[SevenNet-0 (machine-learned potential)] MgCdZn2Se4 in P-42m: G_VRH = 17.83 GPa, Young's modulus (Voigt–Reuss–Hill average) = 47.89 GPa, C11 = 62.99 GPa, C12 = 43.37 GPa, C13 = 44.10 GPa, C33 = 69.12 GPa